Calculated properties

orthorhombic ZnHg2Se2S in No. 36
functional: hybrid DFT (HSE06)
theoretical direct band gap: 0.81 eV
theoretical band gap with SOC: 0.75 eV

Fe-langasite TaFe3Sr3Si2O14
functional: PBE0
volume per atom: 13.4 Å3/atom

AgGaTeS in Cc, Cr on Ga's site
functional: the study of a defect (r²SCAN+rVV10, along one configuration coordinate)
defect emission linewidth (FWHM) at room temperature: 0.23 eV
HR factor of the defect: 7.7

orthorhombic ZnRb2Te2 in No. 72
functional: hybrid DFT (HSE06)
theoretical band gap: 2.89 eV